When the gas-phase reaction TeH(NEt2) → Te + HNEt2 is calculated with transition-state theory on ωB97M(2)//PBE0-D3(BJ) (remark: not checked against measurements; the products need a change of spin), the log10 of the high-pressure-limit rate constant in s⁻¹ at 200 °C is -1.8, the log10 of the high-pressure-limit rate constant in s⁻¹ at 300 °C is 0.8 and the log10 of the high-pressure-limit rate constant in s⁻¹ at 400 °C is 2.6.

We ran transition-state theory on PBE0-D3(BJ) on the gas-phase reaction Cu(OEt) → Cu(OH) + C2H4 (remark: not checked against measurements) and found that its log10 of the high-pressure-limit rate constant in s⁻¹ at 200 °C is -9.7, its log10 of the high-pressure-limit rate constant in s⁻¹ at 300 °C is -5.7 and its log10 of the high-pressure-limit rate constant in s⁻¹ at 400 °C is -2.9.